| crystal | space group | case | method | remark | result |
|---|---|---|---|---|---|
| BaIn<sub>2</sub>Sb | P4mm | - | r2SCAN | - | density of states within about 0.2 eV of the Fermi level 0.242 states/eV per atom; mean Fermi velocity 6.398 10⁵ m/s; Drude plasma energy (mean over directions) 2.930 eV; Drude plasma energy (in the basal plane) 3.539 eV; Drude plasma energy (along c) 0.837 eV; resistivity times mean free path, ρλ (mean over directions) 41.72 10⁻¹⁶ Ω m² |
| ilmenite-type zinc metagermanate | - | biaxial ε<sub>∥</sub> = +3%, (11-20) plane | PBEsol | doubtful: two programs disagree under PBEsol | mean in-plane stress, positive in tension 3.584 GPa |
| InBN2 | P-4m2 | - | LDA | doubtful: it includes the strain energy of another functional's geometry | formation energy -0.3 eV per atom |
| Rb<sub>3</sub>ReO<sub>4</sub> | I-42m | fixed Cs<sub>3</sub>ReO<sub>4</sub> cell | r2SCAN | - | lowest optical phonon at the zone centre (negative if imaginary) 42.26 cm⁻¹; mean electronic relative permittivity 2.821; long-wavelength refractive index (mean over directions) 1.680 |
| LaAlCO | P6<sub>3</sub>mc | - | vdW-DF2 | - | formation energy -1.7 eV per atom |
| BaLa<sub>2</sub>Hg<sub>3</sub> | P4/mmm | fixed CaLa<sub>2</sub>Hg<sub>3</sub> cell | PBEsol | without LO-TO splitting | highest zone-center phonon frequency 108 cm⁻¹ |
| YLuO3 | R32 | - | HSE06+BSE | - | refractive index at 589 nm with excitons 2.058 |
| BaMg<sub>2</sub>P<sub>2</sub> | I4/mmm | - | r2SCAN | - | elastic constant C33 80.82 GPa; elastic constant C44 13.21 GPa; Poisson's ratio (Hill average) 0.275; longitudinal speed of sound in a polycrystal 4.933 km/s; transverse speed of sound in a polycrystal 2.749 km/s; elastic Debye temperature 315.7 K |
| Zn2HgBeMg2Te6 | C2, no. 5 | - | r2SCAN | - | calculated band gap 1.7 eV |
| CdZn<sub>4</sub>Se<sub>4</sub>Te | R3m | biaxial ε<sub>∥</sub> = +0.8%, (11-20) plane | HSE06 | - | calculated smallest direct gap 0.572 eV; energy relative to the unstrained cell 1.061 meV/atom; mean in-plane stress, positive in tension 0.834 GPa |
| GaB<sub>3</sub>N<sub>3</sub>As | R3m | fixed AlB<sub>3</sub>N<sub>3</sub>As cell | HISS+SOC | - | density of states within about 0.2 eV of the Fermi level 0.039 states/eV per atom |
| Sc<sub>2</sub>Ag<sub>3</sub> | I4/mmm | - | PET-MAD-S 1.6 (machine-learned potential) | - | volume 19 Å³ per atom |
| Ba<sub>2</sub>TlVO<sub>6</sub> | Fm-3m | - | r2SCAN | without LO-TO splitting | highest zone-center phonon frequency 750 cm⁻¹ |
| Gd3GaO6 | R3 | - | AM05+U+SOC | - | mean electron effective mass 0.42 electron masses |
| WAl<sub>5</sub> | R-3c | - | EAM (force field) | - | volume 17 Å³ per atom |
| CaLa<sub>2</sub>In | P4/mmm | - | PBEsol | without LO-TO splitting | highest zone-center phonon frequency 149 cm⁻¹ |